First-principles data

crystal; symmetry; system; functional; remark; result
ferroelectric LiNbO3; R3c; Ru on Li's site; DD-RSH-CAM; this charge state isn't settled; "minimum Ru–O interatomic distance in charge state +1 2.08 Å; Ru displacement from the ideal lattice site, charge state +1 0.33 Å; minimum Ru–O interatomic distance in charge state -1 2.04 Å; Ru displacement from the ideal lattice site, charge state -1 1.57 Å"
CH2CCHC adsorbed on Ru(10-11); -; -; rev-vdW-DF2; -; "shortest interfacial C–Ru bond, adsorbate C to surface Ru 2.08 Å; longest C–C bond in the adsorbed species 1.46 Å; intramolecular C–H bond length of the adsorbed species 1.10 Å"
the aqueous cleavage of the Ge-Si bond of GeHF2-SiH3 (a cluster model of SiGe) by F⁻; -; 3 further explicit waters, etchant at 1 mol/L, associative path; ωB97M-V/SMD//B3LYP-D4; "this method missed its lab check; no saddle was found, so a constrained structure stands in for it"; electronic energy of the first saddle point (Ge–F bond formation) measured from the separated reactants -29.8 kJ/mol
rearranged configuration of the OH-covered amorphous InGaZnO₄ surface after exchange of 1.7 OH groups per nm² for Br; -; reaction OH(surface) + 1/2 Br2(g) → Br(surface) + 1/2 O2(g) + 1/2 H2(g), 1.16 nm² surface cell; HSE06//r²SCAN+rVV10; "not checked against measurements; one patch of a glass that a learned potential made"; avg. reaction energy, zero to current coverage 1.14 eV
Co substituting for Si at the coincidence interface of Si-terminated CoSi2(111) with Si-terminated 3C-SiC(111); -; one antisite atom per 1.10 nm², matched at 9:13 surface cells, rotated by 13.9°, SiC strained by 1.5% and 1.5%; r2SCAN; "this method missed its lab check; an idealized interface, with no sites tried inside the SiC"; "Rice–Wang ΔW_sep per antisite atom, antisite on the CoSi₂ fracture surface (negative = embrittling) -0.71 eV; change in work of separation normalised per unit area, antisite on the CoSi₂ fracture surface -0.10 J/m2"
cubic SiC; #216; C substituting for Si at the (111) coherent twin boundary, rotational twin, charge state 0; HSE06 on r²SCAN geometries; not checked against measurements; "segregation energy at the site closest to the fault plane (negative = bound) 0.029 eV; E_seg at the most stable site near the fault, negative for binding -0.021 eV"
amorphous multicomponent oxide with In, Ga and Zn cations in a mole ratio of 5:1:3; -; "In atom (with a share of the trapped electrons; neighbours O at 2.03, 2.23, 2.25, 2.25 and 2.30 Å; nearest metal Zn at 2.79 Å; 2.03 Å from the defect) at an O vacancy (charge 0; the missing O was bonded to 3 In and 1 Zn; nearest metals Zn at 1.6 Å, In at 2.0 Å, In at 2.2 Å, In at 2.4 Å and In at 3.6 Å)"; r²SCAN ΔSCF; "not checked against measurements; a learned potential made the glass; it may ionize in a larger cell"; EB(In 3d) − ⟨EB(In 3d, defect-free film)⟩ -0.69 eV
GaN; -; gallium-on-nitrogen antisite (GaN), net spin moment: 3 μB for charge +1, 2 μB for charge 0; r2SCAN; such energies were too low in their lab check; "photon energy of vertical emission on electron capture at charge +1, if radiative 0.26 eV; E_opt (vertical), electron photoionization to the conduction band from charge 0 1.31 eV; Eem for hole capture at q = 0 (vertical, if radiative) 1.06 eV; vertical optical transition energy for hole ionization at q = +1 2.11 eV"
symmetric Σ17 (530) [001] tilt grain boundary in face-centered cubic copper; -; -; RPBE; not checked against measurements; work of separation into two free surfaces 2.05 J/m2
gas-phase dissociative electron attachment e⁻ + SeH(OiPr) → Se(OiPr) + H⁻; -; -; ωB97M-V//ωB97X-D3(BJ); not checked against measurements; thermodynamic threshold (T = 0 K) 2.13 eV
electron-impact fragmentation of SnFI gas into the cation SnI⁺ and the atomic anion F⁻; -; -; r²SCAN-D4//ωB97X-D3(BJ); not checked against measurements; thermodynamic threshold (T = 0 K) 8.76 eV
rutile MgF2; P42/mnm; Ge on Mg's site; r²SCAN with HSE06 band edges; "an unsure finite-size correction; the host's gap may be too narrow"; "(2+/0) CTL above the VBM 4.32 eV; (2+/0) CTL below the CBM 5.15 eV"
initially bare CoSi2(111), ending in a Si-Co-Si trilayer, after adsorbing 16.4 F per nm²; -; reaction 1/2 F2(g) → F(surface), 1.10 nm² surface cell; RPBE//r²SCAN+rVV10; "not checked against measurements; a rebuilt layer, which a real surface needn't reach; r2SCAN+rVV10's magnetism here may be an artefact"; "avg. reaction energy, zero to current coverage -3.63 eV; average reaction energy from 12.8 per nm² to this coverage -3.30 eV"
bare monoclinic HfO2(-111); -; N atom (bonded to N) of intact adsorbed N2O, coverage 0.76 per nm²; PBEsol ΔSCF on r²SCAN+rVV10 geometries; "not checked against measurements; less sure, as electrons probably drifted into a level that the hole pulls down"; N 1s XPS chemical shift referenced to the N-bonded N atom of gas-phase N₂O -1.14 eV
Hf(NEt2)4 adsorbed on dried amorphous SiO2, with strained, exposed Si and 1.4 free OH per nm²; -; coverage 0.34 per nm², reacted: HfC16H41N4 (with H from the surface, on O); HSE06-D3//r²SCAN+rVV10; "the same calculation in r2SCAN+rVV10 missed its lab check; one small patch, and a learned potential made the glass; the surface is metastable, as it has a lower form; other products may be lower"; reactive adsorption energy relative to the gas-phase molecule (negative = exothermic) -2.54 eV
β-Ga2O3; C2/m; N on O's site next to a vacancy of O, charge +2, spin 1/2, on the O site with 4 Ga at a mean 2.01 Å and the O site with 3 Ga at a mean 1.87 Å, about C1 symmetry, nucleus: Ga with 4 O at 1.83 to 1.87 Å, 3.33 Å from the atom with the most spin; HSE06; the isotropic part lacks core polarization; "⁶⁹Ga isotropic hyperfine coupling -7.33 MHz; b(⁶⁹Ga) (axial hf term, A∥ = a + 2b) 0.43 MHz"
a-TiO₂; -; one H2 molecule, lowest-energy solute site in one amorphous cell, centred 2.45 Å from the nearest atom of the solute-free host, minimum solute–host separation r(H–O) = 2.14 Å; rev-vdW-DF2 on r²SCAN+rVV10 geometries; "not checked against measurements; a learned potential made the glass"; insertion energy (from the gas phase, negative when bound) 0.18 eV
orthorhombic Ga₅Ca₃; #63; r2SCAN-relaxed structure, a < b < c; r²SCAN + spin-orbit coupling; -; "ρλ along the a axis at constant λ 18.1 ×10⁻¹⁶ Ω m²; product of bulk resistivity and electron mean free path for current along b, with constant mean free path 66.3 ×10⁻¹⁶ Ω m²; (ρ₀λ)_c, constant mean free path 45.0 ×10⁻¹⁶ Ω m²; resistivity-mean free path product ρλ in the constant-λ approximation (from the orientationally averaged conductivity) 32.4 ×10⁻¹⁶ Ω m²"
Si; -; substitutional boron impurity neighboring a substitutional sulfur impurity (BSi–SSi), charge 0, spin 1/2, about C3v symmetry, nucleus: B with 3 Si at 2.02 Å, part of the defect and with the most spin; HSE06; "probably depends on the cell's size; in a test radical the isotropic part was over 25% off the all-electron value"; "isotropic component of the boron-11 hyperfine interaction 28.2 MHz; ¹¹B anisotropic hyperfine constant b (A∥ = a + 2b) 14.8 MHz"
Cu₂O(100) with 5.6 bridging OH per 100 Å² (model for the native oxide on copper); -; "reaction Ru(C6H6)(chd) → C12H13Ru* + H* (by C-H scission, and then H2O leaves to the gas, taking the surface's OH with it; Ru(C6H6)(chd) = (benzene)(1,3-cyclohexadiene)ruthenium), 1.43 nm² supercell"; HSE06-D3(BJ)//r²SCAN+rVV10; not checked against measurements; "ΔE_rxn (separated reactants → adsorbed products, surface annealed) -0.96 eV; reaction energy between isolated reactants and isolated products, surface annealed -0.32 eV; byproduct desorption energy, E_des 0.64 eV"
GaAs; -; nitrogen incorporated on the arsenic sublattice neighboring a vacant gallium site (NAs–VGa), charge -1, spin 1, about Cs symmetry, nucleus: Ga with 4 As at 2.46 to 2.49 Å, 4.5 Å from the atom with the most spin, mean of 2 alike; PBEsol on HSE06 geometries; the isotropic part lacks core polarization; "⁶⁹Ga isotropic hyperfine coupling 15.0 MHz; b(⁶⁹Ga) (axial hf term, A∥ = a + 2b) 3.94 MHz"
gaseous As(vinyl); -; name: vinylarsenic; B2GP-PLYP-D3(BJ)//ωB97X-D3(BJ); not checked against measurements; "vertical ionization potential 8.23 eV; adiabatic ionization energy 8.18 eV; vertical electron affinity EA_v 0.94 eV; adiabatic EA 1.03 eV; vertical detachment energy of the anion 1.04 eV"
cyclic adsorbate cyclo[CH₂CH₂CH₂CH₂CH₂CH₂CH₂CH] on an Ir(111) slab; -; -; r²SCAN+rVV10//rev-vdW-DF2; the same calculation in rev-vdW-DF2 missed its lab check; formation energy with CH₄(g) and H₂(g) as reference states 5.60 eV
pristine W(110); -; "reaction [S]* + AlCl3 → Cl* + [S]AlCl2* at a full inhibitor layer of butanethiol (bound by BuSH → C4H9* + S* + ½ H2; 2.7 per nm²), 1.48 nm² supercell"; r²SCAN+rVV10; not checked against measurements; "ΔE, separated reactants → adsorbed products -0.78 eV; net reaction energy with reactants and products at infinite separation 4.02 eV"
H-covered 4H-SiC(0001); -; neutral B atom on C's site, 0.98 nm² cell; HSE06-D3(BJ)//r²SCAN+rVV10; r2SCAN+rVV10 missed its lab check; "ΔE_seg from layer 6 to layer 2, negative when the atom prefers layer 2 -0.07 eV; segregation energy to the 4th atomic layer from the 6th (negative = energetically favored) 0.02 eV"
Zn-site-doped ZnO (P63mc, [Mo]/([Mo]+[Zn]) = 2.78%, N_Mo = 1.2×10²¹ cm⁻³); -; ordered neutral dopants, r2SCAN lattice parameters of the pristine host, site symmetry 3m, spin-orbit coupling neglected; TASK on r²SCAN geometries; "not checked against measurements; dopant states pin the Fermi level, so the carrier count is an estimate"; "spectral weight kept by the unfolded band (conduction band, at the level that 2 electrons per dopant would reach) 79 %; share of the band on Mo (conduction band, at the level that 2 electrons per dopant would reach) 10 %; share of the band on the replaced atom before doping (conduction band, at the level that 2 electrons per dopant would reach) 1.2 %"
gas-phase dissociation AlF3(NCMe) → AlF2(NCMe) + F; -; NCMe: acetonitrile; ωB97M-V//ωB97X-D3(BJ); not checked against measurements; energy required to break the bond at T = 0 K 7.22 eV
SrHg2Sn2; C2/m; r2SCAN structure, axes b < c < a; PBEsol + Boltzmann transport with a constant relaxation time; "the same calculation in r2SCAN missed its lab check on Hall coefficients for a constant mean free path; a component's sign depends on the scattering that is assumed"; ordinary Hall effect (OHE) coefficient averaged over orientations at 295 K (weak field, negative for electrons) -7.12 ×10⁻¹⁰ m³/C
delta-Al₃Ni₂; #164; -; PBEsol + Boltzmann transport; the same calculation in r2SCAN missed its lab check; "λa at 295 K, electron mean free path from (ρλ)_a/ρph,a 25.7 nm; EMFP at 295 K, ∥ c (ρλ product / phonon-limited resistivity) 28.8 nm; current-weighted electron mean free path along the a axis at 295 K 27.8 nm; current-weighted electron mean free path along the c axis at 295 K 32.1 nm"
isolated Cr⁰–Pd⁰ atom pair; -; lowest state identified, spin-unrestricted SCF; scalar-relativistic r²SCAN; -; "net number of unpaired electrons at 1.3 Å 2; net number of unpaired electrons at 1.4 Å 4; net number of unpaired electrons at 1.5 Å 4; net number of unpaired electrons at 1.6 Å 4; net number of unpaired electrons at 1.8 Å 4"
gas-phase reaction Ca(OiPr)2 → CaH(OiPr) + Me2CO; -; -; transition-state theory on ωB97M-V; "not checked against measurements; the saddle lies below the separated products"; "log10(k∞/s⁻¹) at 200 °C -3.2; log10(k∞/s⁻¹) at 300 °C 0.7; log10(k∞/s⁻¹) at 400 °C 3.5"
Au; -; substitutional vanadium impurity neighboring a gold vacancy, at the lowest point of the migration energy curve; PBEsol; this method missed its lab check; trace of the relaxation volume tensor -9.2 Å^3